DFT results

With rev-vdW-DF2, we obtain for the reaction CHN(C)CHCHN* → CHCHN* + CHNC* on Co/Si-terminated CoSi2(110) (remark: the barrier may be far too high, as the path may not begin at the reactant's lowest pose) a r(N···C) of the scissile bond in the transition structure of 2.09 Å, an imaginary frequency of the transition state (magnitude, rigid slab) of 272 1/cm, a Bader charge on the adsorbate in the transition state (net) of -3.04 e and a zero-point energy contribution to the forward activation barrier of -0.08 eV.